Calculated properties

At the r2SCAN+U level, HfMnO6Sn (P4_2nm) shows a shear modulus of 108 GPa, a Young's modulus of 280 GPa, a Poisson ratio of 0.29, a density of 7.32 g/cm³, a hydrostatic bulk modulus of 218 GPa and a universal anisotropy index of 1.5.
At the r2SCAN level, ScMn6GaGe5 (P-6m2) shows a shear modulus of 92.2 GPa, a Young's modulus of 224 GPa, a Poisson ratio of 0.21, a density of 7.21 g/cm³, a hydrostatic bulk modulus of 131 GPa and a universal anisotropy index of 0.04.
At the r2SCAN level, V6CoAl (Pm-3) shows a shear modulus of 92.5 GPa, a Young's modulus of 240 GPa, a Poisson ratio of 0.30, a density of 6.30 g/cm³, a hydrostatic bulk modulus of 199 GPa and a universal anisotropy index of 0.16.
According to r2SCAN, Cu3Ga8V2 (I-43d) has a shear modulus of 65.8 GPa, a Young's modulus of 165 GPa, a Poisson ratio of 0.25, a density of 7.06 g/cm³, a hydrostatic bulk modulus of 110 GPa and a universal anisotropy index of 0.37.
At the r2SCAN level, C2FLa2 (C2/c) shows a shear modulus of 27.1 GPa, a Young's modulus of 70.6 GPa, a Poisson ratio of 0.30, a density of 5.54 g/cm³, a hydrostatic bulk modulus of 55.5 GPa and a universal anisotropy index of 0.68.
According to r2SCAN+U, MnNa6O4 (P6_3mc) has a shear modulus of 26.0 GPa, a Young's modulus of 67.9 GPa, a Poisson ratio of 0.31, a density of 2.88 g/cm³, a hydrostatic bulk modulus of 58.1 GPa and a universal anisotropy index of 0.30.
At the r2SCAN level, DyRe2 (P63/mmc) shows a shear modulus of 52.2 GPa, a Young's modulus of 145 GPa, a Poisson ratio of 0.39, a density of 16 g/cm³, a hydrostatic bulk modulus of 217 GPa and a universal anisotropy index of 0.55.
At the r2SCAN level, Hf4GaGeC2 (P-6m2) shows a shear modulus of 109 GPa, a Young's modulus of 266 GPa, a Poisson ratio of 0.22, a density of 11.4 g/cm³, a hydrostatic bulk modulus of 157 GPa and a universal anisotropy index of 0.02.
According to r2SCAN, Ce2N2Te (I4/mmm) has a shear modulus of 38.9 GPa, a Young's modulus of 100 GPa, a Poisson ratio of 0.29, a density of 7.08 g/cm³, a hydrostatic bulk modulus of 76.8 GPa and a universal anisotropy index of 2.2.
At the r2SCAN+U level, AsFeO4 (P-1) shows a shear modulus of 28.6 GPa, a Young's modulus of 68.0 GPa, a Poisson ratio of 0.19, a density of 3.92 g/cm³, a hydrostatic bulk modulus of 23.1 GPa and a universal anisotropy index of 4.1. When AsFeO4 (monoclinic, P21/c) is measured, the density is 4.32 g/cm³ (single crystal, specific gravity).
At the r2SCAN level, Al2CaMg2N4 (Cm) shows a shear modulus of 82.1 GPa, a Young's modulus of 206 GPa, a Poisson ratio of 0.25, a density of 3.07 g/cm³, a hydrostatic bulk modulus of 139 GPa and a universal anisotropy index of 0.36.
At the r2SCAN+rVV10 level, Ca2GeS4 (Pnma) shows a shear modulus of 19.6 GPa, a Young's modulus of 51.5 GPa, a Poisson ratio of 0.31, a density of 2.66 g/cm³, a hydrostatic bulk modulus of 45.4 GPa and a universal anisotropy index of 0.41. Experimentally, Ca2GeS4 (Pnma) has a density of 2.66 g/cm³ (orthorhombic, calculated from X-ray cell).
At the r2SCAN level, F6TiZn (Fm-3m) shows a shear modulus of 37.2 GPa, a Young's modulus of 98.9 GPa, a Poisson ratio of 0.33, a density of 3.24 g/cm³, a hydrostatic bulk modulus of 95.8 GPa and a universal anisotropy index of 2.5.
According to r2SCAN, MgPd4Pt4 (I4/mmm) has a shear modulus of 70.2 GPa, a Young's modulus of 189 GPa, a Poisson ratio of 0.34, a density of 15 g/cm³, a hydrostatic bulk modulus of 202 GPa and a universal anisotropy index of 0.89.
At the r2SCAN level, Zr2RuSi2 (P4/mbm) shows a shear modulus of 90.6 GPa, a Young's modulus of 232 GPa, a Poisson ratio of 0.28, a density of 6.78 g/cm³, a hydrostatic bulk modulus of 177 GPa and a universal anisotropy index of 1.0.
At the r2SCAN+rVV10 level, BaN (C2/m) shows a shear modulus of 19.2 GPa, a Young's modulus of 47.8 GPa, a Poisson ratio of 0.24, a density of 5.24 g/cm³, a hydrostatic bulk modulus of 26.5 GPa and a universal anisotropy index of 1.8.